amorphous SiO2 with 4.1 OH per nm², band of the bend of OH bonded to Hf and Si (mixed with the Si-O stretch of O bonded to Hf and Si; the higher in wavenumber of 2 such; one mode per cell) at the reacting site after the step (O)2HfCl2* + H2O → (O)2HfCl(OH)* + HCl (earlier: HfCl4 binds at O-H and loses Cl as HCl, then the grafted group loses Cl as HCl to another O-H), 1.5 nm² cell | r²SCAN+rVV10 (remark: not checked against measurements; one small patch, and a learned potential made the glass; the product may have lower forms) | infrared intensity I$_⊥$ (per cell, field perpendicular to the surface plane) 5.2 km/mol